Simulation summary

D019 ZrNi3 [P63/mmc], (0001) surface, no spin / DFT (r2SCAN) / surface energy γ: 2.18 J m⁻²
(110)-oriented orthorhombic LaThGe2MoN7 surface [Cmm2] / DFT (r2SCAN) (remark: may be polar) / surface energy γ: 1.41 J m⁻²
tetragonal Ac2CuO4 [P4/nmm] / r2SCAN+U / bulk modulus B: 132 GPa
rhombohedral HfTi3NbN5 [R3m] / DFT (r2SCAN) / atomic volume: 10.2 A^3/atom
Sc4O5 [I4/m] / DFT (r2SCAN) / ρ_calc: 4.13 g/cm3 / energy above the lowest-energy combination of other phases: 89 meV/atom / atomisation energy per atom: 6.85 eV/atom / total DOS at the Fermi energy: 0.33 per eV per atom
orthorhombic CuFeSeS [Pmm2] / DFT (r2SCAN) / modulus of rigidity: 24 GPa / Young's modulus: 65 GPa
orthorhombic NiGeS [Pmn21] / r2SCAN+rVV10 / ΔE_f: -0.44 eV/atom
pyrochlore bismuth pyrostannate [Fd-3m] / hybrid DFT (HSE06) / net spin moment: 0.00 Bohr magnetons per atom